Simulation summary

r2SCAN+rVV10 gives PdBiAgSe₃ (P2₁2₁2₁, No. 19) an energy above hull of 31 meV/atom, a cohesive energy of 3.37 eV/atom, a density of 7.77 g/cm³ and a formation energy with spin-orbit coupling of -0.283 eV/atom.
r2SCAN meta-GGA predicts that IrRuCa₂Ge₂ (Ibam, No. 72) has an electrons per atom (filled shells, Ru 4d) of 7.7, a band centre from the Fermi level (filled shells, Ru 4d) of -2.36 eV, an electrons per atom (filled shells, Ir 5d) of 8.2, a band centre from the Fermi level (filled shells, Ir 5d) of -3.13 eV, an electrons per atom (filled shells, Ge 4s) of 1.5 and a band centre from the Fermi level (filled shells, Ge 4s) of -9.25 eV.
HSE06 hybrid DFT gives CuBiBaTe₃ (P2₁/m, No. 11) a calculated least direct gap of 1.28 eV, a calculated band gap with spin-orbit coupling of 0.46 eV and a calculated least direct gap with spin-orbit coupling of 0.49 eV.
r2SCAN+rVV10 shifted to the HSE06 gap gives SiSe₂ (P-4m2, No. 115) a refractive index at long wavelengths of 2.48, an electronic permittivity of 6.16, a refractive index at 589 nm of 2.64, a birefringence at long wavelengths of 0.018, a birefringence at 589 nm of 0.069 and an onset of direct absorption at 1 per μm of 2.36 eV.
r2SCAN meta-GGA gives In₃AgLa₄ (P4/mmm, No. 123) a mean interband ε2 from 800 to 2500 nm of 37.
r2SCAN+rVV10 gives C₁₀H₁₀Br₂Cl₄CuN₂ (C2/c, No. 15) a field gradient Vzz (N) of 2.69 ×10²¹ V/m², a field gradient's asymmetry (N) of 0.14, a quadrupole coupling size (N) of 1.33 MHz, a highest NQR line (N) of 1.05 MHz, a field gradient Vzz (Cu) of -15.2 ×10²¹ V/m² and a field gradient's asymmetry (Cu) of 0.00.
r2SCAN meta-GGA predicts that Mo₂La₂N₅ (P4/mmm, No. 123) has a mean Bader charge (La) of 1.91 e, a mean Bader charge (Mo) of 1.89 e and a mean Bader charge (N) of -1.52 e.
r2SCAN meta-GGA predicts that BaIr2GeAs (I4mm) has an interband ε2 (0.5 eV) of 10, an interband ε2 (0.75 eV) of 5.5, an interband ε2 (1 eV) of 7.2, an interband ε2 (1.25 eV) of 13, an interband ε2 (1.5 eV) of 14 and an interband ε2 (2 eV) of 18.